Computed values

With r2SCAN, we obtain for the (100) surface of Ba2SrB18 (P4/mmm) (ending in 3 B over 12 B) an electron work function of 4.21 eV.

Calculations on the (121) surface of Ti5O9 (P-1) (ending in half a plane of O over half a plane of O and O) with r2SCAN yield a directionally averaged tensile surface stress of 0.2 N/m.